First-principles data

Hf2BiLiO6 (C2/m, #12) by HSE06@PBE → calculated lowest direct band-gap energy E_dir 4.305 eV
MgSiAs2O8 (Amm2) by mBJ → calculated lowest direct band-gap energy E_dir 4.053 eV
GeSi2C3 (P6_3mc, #186) by GGA-PBEsol → calculated lowest direct band-gap energy E_dir 3.138 eV
InScYN3 (Imm2, #44), -0.8% biaxial strain in the (001) plane by GGA-PBE → calculated lowest direct band-gap energy E_dir 1.431 eV
ordered Cd0.5Zn0.5Te (P-4m2, #115), -1% uniaxial strain along [100] by GGA-PBE → calculated lowest direct band-gap energy E_dir 0.889 eV
BaSrZr2O6 (P4/mmm) by revPBE → calculated lowest direct band-gap energy E_dir 3.528 eV
SeCl4 (P2_12_12_1, #19) by HSE → calculated lowest direct band-gap energy E_dir 3.219 eV
TiPbO3 (Pm-3m, #221), on the lattice of PbHfO3 by HSE → calculated lowest direct band-gap energy E_dir 2.837 eV